Simulation summary

We ran HSE06 ΔSCF on r²SCAN geometries on a vacancy of Zn next to a vacancy of Zn in zinc-blende ZnS (F-43m) (charge -2, atom: S with 1 S at 2.13 Å and 2 Zn at 2.38 Å, 1.7 Å from the defect) (remark: such values missed their lab check, which had only other elements) and found that its core-level S 2p binding-energy shift (relative to the perfect crystal) is 0.02 eV.